We ran DFT (r2SCAN) on LaIrGe2Si in I4mm and found that its bulk modulus B is 116 GPa.

We ran r²SCAN+rVV10 shifted to the HSE06 gap on Na4PmTb3Te8 in R-3m (remark: 4f levels left out) and found that its calculated absorption edge offset above Eg is 1.03 eV, its direct absorption onset at α = 10 μm⁻¹ is 2.83 eV, its absorption coefficient at 589 nm from direct transitions is 0.050 per μm and its limiting efficiency of a 0.5-micrometre-thick solar cell based on the direct absorption spectrum is 5.9 %.

We ran r²SCAN shifted to the HSE06 gap on Na2SrIrO4 in I-4m2 and found that its calculated absorption edge offset above Eg is 0.08 eV, its direct absorption onset at α = 10 μm⁻¹ is 2.93 eV, its absorption coefficient at 589 nm from direct transitions is 0.00 per μm and its limiting efficiency of a 0.5-micrometre-thick solar cell based on the direct absorption spectrum is 9.9 %.

When Rb2Pb4O7 in P-1 is calculated with r²SCAN shifted to the HSE06 gap, the index of refraction at 589 nm along a principal axis tilted 11° from b is 2.23, the real part of the refractive index for E ∥ a at 589 nm is 2.33 and the refractive index n for 589 nm light polarised at 25° to the c axis is 2.36.

When alluaudite-type KCu4(AsO4)3 is calculated with hybrid DFT (HSE06), the calculated lowest direct bandgap is 3.80 eV.

When RbLiSeO4 in P63 is calculated with r²SCAN + spin-orbit coupling, the valence-band spin splitting is 12 meV and the magnitude of the conduction-band spin splitting is 0.00 meV.

We ran DFT (r2SCAN) on Hf3MnAl3Ge2 in P-62m and found that its average net Bader charge per Hf atom is 1.36 e, its average net Bader charge per Mn atom is -3.40 e, its average net Bader charge per Al atom is 1.34 e and its average net Bader charge per Ge atom is -2.34 e.

When Sn2SbTe in R-3m is calculated with r²SCAN+rVV10, the formation energy per atom is -0.12 eV per atom.

We ran DFT (r2SCAN) on ThMn12-type YCo12 and found that its total magnetic moment per atom is 1.61 μB per atom.

We ran hybrid DFT (HSE06) on ZnRh2Te4 in Fd-3m and found that its calculated lowest direct bandgap is 0.98 eV, its calculated band-gap energy (incl. SOC) is 0.07 eV and its calculated lowest direct energy gap with spin–orbit effects is 0.69 eV.

When LaSi10 in P63/mmc is calculated with DFT (r2SCAN), the average net Bader charge per La atom is 1.53 e and the average net Bader charge per Si atom is -0.15 e.

We ran DFT (r2SCAN) on SrCa2La in R-3m and found that its shortest Ca–La distance is 3.93 Å and its closest Sr–Sr contact distance is 3.95 Å.